| compound | symmetry | system | method | remark | result |
|---|---|---|---|---|---|
| cubic AlAs | No. 216 | [111] tensile test at a constant confining pressure of 8 GPa, other stresses relaxed, stress and strain measured from the hydrostatically compressed state | r2SCAN | - | volume strain εV in tension at ε = 1% 0.5 %; volume strain εV in tension at ε = 2.5% 1.2 %; volume strain εV in tension at ε = 5% 2.4 %; volume strain εV in tension at ε = 7.5% 3.8 %; volume strain εV in tension at ε = 10% 5.3 %; volume strain εV in tension at ε = 12.5% 6.9 % |
| non-crystalline Al2O3 layer over a non-crystalline InGa3Zn2O8 underlayer | - | O atom (bonded to 2 Ga at 1.82 to 2.10 Å, 1 Zn at 2.01 Å and 1 In at 2.24 Å; 4.6 Å from the defect's centre; 4.6 Å into the amorphous InGa3Zn2O8 from the interface) at an O vacancy (charge +2; 6.5 Å into the amorphous InGa3Zn2O8 from the interface) in a stack | PBEsol ΔSCF on HSE06 geometries | atoms' shifts narrowly missed their lab check; one small model of the interface; includes a wider rearrangement of the stack; atoms move off their sites | O 1s core-electron binding energy shift (ΔCEBE), zeroed at the interior average of the amorphous InGa3Zn2O8 film without the defect 0.37 eV; O 1s ΔBE (initial-state part, ref. mean BE inside a-InGa3Zn2O8 without the defect) 0.40 eV; final-state term in ΔEB(O 1s), taking the interior mean of the defect-free amorphous InGa3Zn2O8 as zero -0.03 eV |